| Compound | Case | Method | Remark | Result |
|---|---|---|---|---|
| bare Pt(111) | Si atom (in C5H16NSi2; bonded to N and 2 C, and to Pt of the surface) of reacted SiMe3(NHSiMe3) (split into C5H16NSi2 (on Pt) and CH3 (on Pt)), coverage 0.94 per nm² | PBEsol ΔSCF on r2SCAN+rVV10 geometries | not checked against measurements; other products may be lower | core-level Si 2p3/2 binding-energy shift (relative to Si bonded to N and 3 C in gaseous SiMe3(NHSiMe3), after adding the adsorbate-free surface's work function) 0.02 eV |
| bare Al(111) surface | Si atom (bonded to 2 H and 2 I, and to Al of the surface) of intact adsorbed SiH2I2, adsorption density 0.91 nm⁻² | PBEsol ΔSCF on r2SCAN+rVV10 geometries | not checked against measurements | work-function-corrected Si 2p3/2 BE shift (adsorbate-free surface Φ added) relative to Si coordinated by 2 H and 2 I in gas-phase SiH2I2 -3.82 eV |
| bare TiN(100) | Si atom (bonded to 3 H, and to 2 Ti of the surface) of intact adsorbed SiH3, coverage 0.86 per nm² | r2SCAN ΔSCF on r2SCAN+rVV10 geometries | not checked against measurements | EB(Si 2p3/2) + Φ(adsorbate-free surface) − EB(Si 2p3/2 of Si bonded to 4 H in gas-phase SiH4) -4.59 eV; silicon 2p3/2 chemical shift (initial-state part, relative to silicon bonded to 4 H in SiH4 vapour, after adding the work function of the surface without adsorbates) -1.47 eV; final-state (FS) term of the Si 2p3/2 CLS (ref. Si bound to 4 H in SiH4 gas, adsorbate-free surface WF added) -3.12 eV |
| gaseous trisilane (Si3H8) | Si atom (bonded to 3 H and Si; one of 2 alike), isolated molecule | all-electron r2SCAN ΔSCF on r2SCAN+rVV10 geometries | - | Si 2p3/2 CLS relative to Si coordinated to 4 H in an isolated SiH4 molecule -0.65 eV |
| hydroxylated monoclinic HfO2(-111), with 2.3 terminal OH and 2.3 bridging OH per nm² | Si atom (in H3OSi; bonded to 2 H and O, and to 2 O of the surface) of the adsorbed product of the step O-SiH2(NEt2)* + H2O → O-SiH2(OH)* + HNEt2 (earlier: SiH2(NEt2)2 binds at O-H and loses NEt2 as HNEt2), coverage 0.76 per nm² | r2SCAN ΔSCF on r2SCAN+rVV10 geometries | not checked against measurements; the product may have lower forms | Si 2p3/2 core-level shift (CLS) vs. gas-phase BDEAS Si bonded to 2 H and 2 N 0.53 eV; initial-state part of the Si 2p3/2 shift (relative to Si bonded to 2 H and 2 N in gaseous SiH2(NEt2)2) 1.55 eV; final-state (screening) part of the Si 2p3/2 shift (relative to Si bonded to 2 H and 2 N in gaseous SiH2(NEt2)2) -1.02 eV |
| distorted cubic TaN(100) without adsorbates | Si atom (in C3H9Si; bonded to 3 C, and to N of the surface) of reacted SiMe3(OMe) (split into C3H9Si (on N) and CH3O (on Ta)), adsorption density 0.65 nm⁻² | PBEsol ΔSCF on r2SCAN+rVV10 geometries | not checked against measurements; the thin slab distorts; the surface is metastable, as it has a lower form; the slab is probably too thin, so it may be 0.4 eV off; other products may be lower | core-level Si 2p3/2 binding-energy shift (relative to Si bonded to O and 3 C in gaseous SiMe3(OMe), after adding the adsorbate-free surface's work function) -1.58 eV |
| bare W(110) surface | Si atom (bonded to H, and to 3 W of the surface) of intact adsorbed SiH4, adsorption density 0.88 nm⁻² | r2SCAN ΔSCF on r2SCAN+rVV10 geometries | not checked against measurements; partly dissociated, with a bond stretched by over 18%; at best metastable, as a reacted form is lower | EB(Si 2p3/2) + Φ(adsorbate-free surface) − EB(Si 2p3/2 of Si bonded to 4 H in gas-phase SiH4) -2.00 eV; silicon 2p3/2 chemical shift (initial-state part, relative to silicon bonded to 4 H in SiH4 vapour, after adding the work function of the surface without adsorbates) 1.59 eV; final-state (FS) term of the Si 2p3/2 CLS (ref. Si bound to 4 H in SiH4 gas, adsorbate-free surface WF added) -3.59 eV |
| pristine GaN (10-10) facet | Si atom (in Cl3Si; bonded to 3 Cl, and to N of the surface) of reacted SiCl4 (split into Cl3Si (on Ga and N) and Cl (on Ga)), adsorption density 1.01 nm⁻² | PBEsol ΔSCF on r2SCAN+rVV10 geometries | not checked against measurements; other products may be lower | Si 2p3/2 CLS relative to Si coordinated to 4 Cl in an isolated SiCl4 molecule -1.91 eV |
| α-cristobalite SiO2(101) with 4.9 single silanols per nm² | Si atom (in C6H18ClGaSbSi2; bonded to 3 C and Sb; one of 2 alike) of the adsorbed product of the step O-GaCl2* + Sb(SiMe3)3 → O-GaCl(Sb(SiMe3)2)* + SiMe3Cl (earlier: GaCl3 monomer binds at O-H and loses Cl as HCl), coverage 0.61 per nm² | HSE06 ΔSCF on r2SCAN+rVV10 geometries | not checked against measurements; the product may have lower forms; less sure, as electrons probably drifted into a level that the hole pulls down | core-level Si 2p3/2 binding-energy shift (relative to Si bonded to 3 C and Sb in gaseous Sb(SiMe3)3) 0.13 eV |
| bare Pd(111) surface | Si atom (in C6H18N3Si; bonded to 3 N, and to 2 Pd of the surface) of reacted SiH(NMe2)3 (split into C6H18N3Si (on Pd) and H (on Pd)), adsorption density 0.95 nm⁻² | RPBE ΔSCF on r2SCAN+rVV10 geometries | not checked against measurements; other products may be lower | core-level Si 2p3/2 binding-energy shift (relative to Si bonded to H and 3 N in gaseous SiH(NMe2)3, after adding the adsorbate-free surface's work function) -0.14 eV |
| β-Si3N4 (0001) with surface densities of 6.0 nm⁻² for OH and 6.0 nm⁻² for NH | Si atom (bonded to 3 Cl and Si, and to O of the surface) of intact adsorbed Si2Cl6, adsorption density 0.67 nm⁻² | HSE06 ΔSCF on r2SCAN+rVV10 geometries | not checked against measurements; the surface is metastable, as it has a lower form; partly dissociated, with a bond stretched by over 18%; a bond of the surface opens | Si 2p3/2 binding energy shift relative to Si bonded to 3 Cl and Si in gas-phase Si2Cl6 -0.98 eV |
| bare MgO(100) | Si atom (bonded to 4 O, and to O of the surface) of intact adsorbed Si(OEt)4, coverage 0.71 per nm² | PBEsol ΔSCF on r2SCAN+rVV10 geometries | not checked against measurements | core-level Si 2p3/2 binding-energy shift (relative to Si bonded to 4 O in gaseous Si(OEt)4) -0.45 eV |
| Al2O3 (amorphous, bare surface) | Si atom (bonded to 3 C and Cl) of intact adsorbed SiMe3Cl, adsorption density 0.90 nm⁻² | r2SCAN ΔSCF on r2SCAN+rVV10 geometries | not checked against measurements; one small patch, and a learned potential made the glass; at best metastable, as a reacted form is lower | core-level shift (CLS) of Si 2p3/2 relative to the Si atom with 3 C and one Cl as nearest neighbors in the free Me3SiCl molecule 0.56 eV; initial-state component of the Si 2p3/2 core-level shift (CLS) with respect to Si bonded to 3 C and Cl in the free SiMe3Cl molecule 1.35 eV; final-state contribution to the Si 2p3/2 core-level shift vs. Si bonded to 3 C and Cl in gas-phase SiMe3Cl -0.79 eV |
| bare Si(100), with buckled dimers (p(2×2)) | surface Si atom (bonded to 3 Si, and to Pt of the adsorbate; 0.2 Å below the adsorbate-free surface's top heavy atom) beside intact adsorbed Pt(MeCp)Me3, coverage 0.85 per nm² | PBEsol ΔSCF on r2SCAN+rVV10 geometries | its lab check passed, but had no case like this; partly dissociated, with a bond stretched by over 18%; at best metastable, as a reacted form is lower | Si 2p3/2 core-level shift with respect to the substrate line 0.46 eV |
| germanium (100) surface (2×1) whose dimers each carry one hydrogen atom and one OH group, with all the groups on the same side of the row | Si atom (in HISi; bonded to H and I, and to 2 O of the surface) of reacted SiH2I2 (split into H3IO2Si (with H2O2 from the slab, with no bond to the surface), H (on Ge) and I (on Ge)), adsorption density 0.78 nm⁻² | r2SCAN ΔSCF on r2SCAN+rVV10 geometries | not checked against measurements; other products may be lower | Si 2p3/2 binding energy shift with respect to Si bound to 2 H and 2 I atoms in gaseous SiH2I2 -1.19 eV; initial-state term of the Si 2p3/2 BE shift against Si with bonds to 2 H and 2 I in SiH2I2 vapour -0.42 eV; final-state component of the Si 2p3/2 CLS vs Si bonded to 2 H and 2 I in SiH2I2(g) -0.77 eV |
| bare Ru(0001) surface | Si atom (in C3H9Si; bonded to 3 C, and to 3 Ru of the surface) of the adsorbed product of the step SiMe3(NMe2) → SiMe3* + NMe2*, adsorption density 0.99 nm⁻² | RPBE ΔSCF on r2SCAN+rVV10 geometries | not checked against measurements; the product may have lower forms | core-level Si 2p3/2 binding-energy shift (relative to Si bonded to N and 3 C in gaseous SiMe3(NMe2), after adding the adsorbate-free surface's work function) -1.16 eV |
| TiO2(001) (anatase, hydroxylated, terminal OH at 4.7 nm⁻²) | Si atom (bonded to H and 3 Cl, and to O of the surface) of intact adsorbed SiHCl3, adsorption density 0.78 nm⁻² | PBEsol ΔSCF on r2SCAN+rVV10 geometries | not checked against measurements; the real surface's full reconstruction is left out | Si 2p3/2 core-level shift relative to Si bonded to H and 3 Cl in gas-phase SiHCl3 -1.53 eV |
| clean β-Ga2O3(010) slab | Si atom (in C6H16NSi; bonded to 2 H and N, and to 2 O of the surface) of reacted SiH3(NiPr2) (split into C6H16NSi (on Ga and O) and H (on Ga)), adsorption density 0.73 nm⁻² | r2SCAN ΔSCF on r2SCAN+rVV10 geometries | not checked against measurements; the surface is metastable, as it has a lower form; other products may be lower | Si 2p3/2 XPS chemical shift vs. the Si atom bonded to 3 H and N in the free SiH3(NiPr2) molecule 1.54 eV; ΔEIS(Si 2p3/2) vs. Si bonded to 3 H and N in gaseous SiH3(NiPr2) 3.02 eV; screening contribution to the Si 2p3/2 CLS relative to gas-phase SiH3(NiPr2) (Si bonded to 3 H and N) -1.48 eV |
| bare Co(0001) surface | Si atom (bonded to 3 Co of the surface) of reacted SiI4 (split into Si (on Co) and 4 × I (on Co)), adsorption density 1.19 nm⁻² | r2SCAN ΔSCF on r2SCAN+rVV10 geometries | not checked against measurements; other products may be lower | EB(Si 2p3/2) + Φ(adsorbate-free surface) − EB(Si 2p3/2 of Si bonded to 4 I in gas-phase SiI4) -4.87 eV; silicon 2p3/2 chemical shift (initial-state part, relative to silicon bonded to 4 I in SiI4 vapour, after adding the work function of the surface without adsorbates) -2.14 eV; final-state (FS) term of the Si 2p3/2 CLS (ref. Si bound to 4 I in SiI4 gas, adsorbate-free surface WF added) -2.73 eV |
| pristine (0001) facet of hexagonal-phase La2O3 | Si atom (in SiH3; bonded to 3 H, and to O of the surface) of reacted Si2H6 (split into SiH3 (on O) and SiH3 (on La)), adsorption density 0.83 nm⁻² | PBEsol ΔSCF on r2SCAN+rVV10 geometries | not checked against measurements; other products may be lower; a little less sure, as it converged slowly | Si 2p3/2 binding energy shift relative to Si bonded to 3 H and Si in gas-phase Si2H6 -0.91 eV |
| bare Mo(110) surface | Si atom (bonded to O and 3 C) of intact adsorbed SiMe3(OH), adsorption density 0.89 nm⁻² | r2SCAN ΔSCF on r2SCAN+rVV10 geometries | not checked against measurements; the hole is probably overscreened in this small cell | core-level Si 2p3/2 binding-energy shift (relative to Si bonded to O and 3 C in gaseous SiMe3(OH), after adding the adsorbate-free surface's work function) -0.21 eV; final-state (screening) part of the Si 2p3/2 shift (relative to Si bonded to O and 3 C in gaseous SiMe3(OH), after adding the adsorbate-free surface's work function) -1.80 eV |
| hydroxylated wurtzite ZnO(0001), with 5.6 bridging OH per nm² | Si atom (in H8NSi3; bonded to 2 H and N, and to O of the surface; Si-N 1.80 Å, Si-surface O 1.60 Å) of reacted trisilylamine (split into H8NSi3 (on O and Zn) and H (on Zn)), coverage 0.92 per nm² | HSE06 ΔSCF on r2SCAN+rVV10 geometries | not checked against measurements; the slab has an unscreened polarization field; other products may be lower | Si 2p3/2 XPS chemical shift vs. the Si atom bonded to 3 H and N in the free SiH3(NSi2H6) molecule -2.69 eV |
| bare Ta(110) surface | Si atom (in H3NSi3; bonded to H, N and Si, and to 3 Ta of the surface; one of 2 alike) of reacted trisilylamine (split into H3NSi3 (on Ta) and 6 × H (on Ta)), adsorption density 0.81 nm⁻² | r2SCAN ΔSCF on r2SCAN+rVV10 geometries | not checked against measurements; other products may be lower | Si 2p3/2 CLS (reference: Si bonded to 3 H and N in SiH3(NSi2H6) gas, WF of the adsorbate-free surface added) -2.56 eV; initial-state part of the Si 2p3/2 shift (relative to Si bonded to 3 H and N in gaseous SiH3(NSi2H6), after adding the adsorbate-free surface's work function) 0.84 eV; final-state (screening) part of the Si 2p3/2 shift (relative to Si bonded to 3 H and N in gaseous SiH3(NSi2H6), after adding the adsorbate-free surface's work function) -3.40 eV |
| bare InP(110) | Si atom (bonded to 3 C and Cl) of intact adsorbed SiMe3Cl, coverage 0.68 per nm² | r2SCAN ΔSCF on r2SCAN+rVV10 geometries | not checked against measurements | core-level shift (CLS) of Si 2p3/2 relative to the Si atom with 3 C and one Cl as nearest neighbors in the free Me3SiCl molecule -0.28 eV; initial-state component of the Si 2p3/2 core-level shift (CLS) with respect to Si bonded to 3 C and Cl in the free SiMe3Cl molecule 1.06 eV; final-state contribution to the Si 2p3/2 core-level shift vs. Si bonded to 3 C and Cl in gas-phase SiMe3Cl -1.34 eV |